DFT results

Crystal & System & Functional & Remark & Thermochemical threshold at 0 K [eV] \\
\hline
gas-phase ion-pair formation e⁻ + SiMeBr2 → SiBr2⁻ + CH3⁺ + e⁻ & - & r2SCAN-D4//ωB97X-D3(BJ) & not checked against measurements & 10.69 \\
gas-phase dissociative ionization e⁻ + SeMe(SMe) → SeMe + SMe⁺ + 2 e⁻ & - & r2SCAN-D4//ωB97X-D3(BJ) & not checked against measurements & 11.42 \\
the gas-phase ion-pair formation e⁻ + InMeF → InMe⁺ + F⁻ + e⁻ & - & ωB97M-V//ωB97X-D3(BJ) & not checked against measurements & 7.71 \\
electron-induced dipolar dissociation (DD) of an isolated Si(NH$_{3}$) molecule into [NH$_{3}$]⁺ and Si⁻ & - & r2SCAN-D4//ωB97X-D3(BJ) & not checked against measurements & 9.50 \\
the gas-phase dissociative ionization e⁻ + AlMe2(CF3) → AlMe2 + CF3⁺ + 2 e⁻ & - & CCSD(T)//ωB97X-D3(BJ) & not checked against measurements & 12.63 \\
electron-impact cracking of AlH(OH$_{2}$) gas to Al(OH$_{2}$)⁺ + H + 2e⁻ & - & r2SCAN-D4//ωB97X-D3(BJ) & not checked against measurements; a structure keeps a stray imaginary mode & 8.23 \\
gas-phase dissociative electron attachment e⁻ + SiCpCl2 → SiCpCl + Cl⁻ & - & ωB97M-V//ωB97X-D3(BJ) & not checked against measurements & -1.17 \\
the gas-phase dissociative electron attachment e⁻ + SnFCl2 → SnFCl⁻ + Cl & - & PBE0-D3(BJ)//ωB97X-D3(BJ) & not checked against measurements & 0.41 \\
gas-phase dissociative ionization e⁻ + AlH3(py) → AlH3 + pyridine⁺ + 2 e⁻ & py: pyridine & r2SCAN-D4//ωB97X-D3(BJ) & not checked against measurements & 10.14 \\
the gas-phase dissociative electron attachment e⁻ + Si(NMe2)3(OH) → Si(NMe2)3 + OH⁻ & - & ωB97M-V//ωB97X-D3(BJ) & not checked against measurements & 4.09 \\
gas-phase dissociative electron attachment e⁻ + MePO3H2 → CH2P(O)(OH)2⁻ + H & parent molecule: methylphosphonic acid & B2GP-PLYP-D3(BJ)//ωB97X-D3(BJ) & not checked against measurements & 2.55 \\
gas-phase ion-pair formation e⁻ + SiCl3(OtBu) → SiCl3⁻ + OtBu⁺ (rearranged) + e⁻ & - & PBE0-D3(BJ)//ωB97X-D3(BJ) & not checked against measurements & 7.93 \\
gas-phase dissociative ionization e⁻ + GeMe2(NH2)2 → GeMe2(NH2) + NH2⁺ + 2 e⁻ & - & B2GP-PLYP-D3(BJ)//ωB97X-D3(BJ) & not checked against measurements & 14.79 \\
gas-phase ion-pair formation e⁻ + Ti(CH2SiMe3)Cl3 → Ti(CH2SiMe3)Cl2⁺ (rearranged) + Cl⁻ + e⁻ & - & ωB97M-V//ωB97X-D3(BJ) & not checked against measurements & 7.37 \\
gas-phase dissociative electron attachment e⁻ + SiI(NMe2) → Si(NMe2)⁻ + I & - & B2GP-PLYP-D3(BJ)//ωB97X-D3(BJ) & not checked against measurements; a ground state's spin is unsure & 2.94 \\
gas-phase dissociative ionization e⁻ + Te(SiMe3)F → Te(SiMe3)⁺ + F + 2 e⁻ & - & r2SCAN-D4//ωB97X-D3(BJ) & not checked against measurements & 11.28 \\
loss of Br⁻ from GeBr$_{2}$I$_{2}$ on gas-phase electron attachment to leave neutral GeBrI$_{2}$ & - & PBE0-D3(BJ)//ωB97X-D3(BJ) & not checked against measurements & -0.33 \\
the gas-phase dissociative ionization e⁻ + AlHMe → AlMe + H⁺ + 2 e⁻ & - & PBE0-D3(BJ)//ωB97X-D3(BJ) & not checked against measurements & 15.65 \\
gas-phase reaction e + (GaBr$_{3}$)2 → GaBr$_{3}$⁺ + GaBr$_{3}$ + 2e (dissociative ionisation) & - & r2SCAN-D4//ωB97X-D3(BJ) & not checked against measurements & 11.12 \\
dissociative ionization of gaseous TiH$_{2}$Cl by electron impact to give rearranged TiH$_{2}$⁺, neutral Cl and 2 outgoing electrons & - & ωB97M-V//ωB97X-D3(BJ) & not checked against measurements; unsure, as CCSD(T) disagrees & 11.55 \\
gas-phase dissociative ionization e⁻ + GeCl2(OtBu) → GeCl(OtBu) + Cl⁺ + 2 e⁻ & - & r2SCAN-D4//ωB97X-D3(BJ) & not checked against measurements & 15.14 \\
gas-phase dissociative electron attachment e⁻ + SiH3CH2SiH2Me → SiH3CHSiH2CH3 + H⁻ & parent molecule: 1,3-disilabutane & B2GP-PLYP-D3(BJ)//ωB97X-D3(BJ) & not checked against measurements & 3.61 \\
the gas-phase dissociative ionization e⁻ + CaH → Ca⁺ + H + 2 e⁻ & - & CCSD(T)//ωB97X-D3(BJ) & not checked against measurements & 7.76 \\
gas-phase ion-pair formation e⁻ + cyclohexanone → C6H9O⁺ (SMILES O=C1[CH]CCCC1) (rearranged) + H⁻ + e⁻ & - & CCSD(T)//ωB97X-D3(BJ) & not checked against measurements & 10.70 \\